LaMgIr2Ge2 (space group P-3m1) | r2SCAN | 5d-projected electron count per La site in the occupied bands: 2.1 | DOS-weighted average of E − EF over occupied La 5d states: -2.68 eV | 4f-projected electron count per La site in the occupied bands: 0.2 | DOS-weighted average of E − EF over occupied La 4f states: -1.76 eV | 5d-projected electron count per Ir site in the occupied bands: 8.2 | DOS-weighted average of E − EF over occupied Ir 5d states: -2.76 eV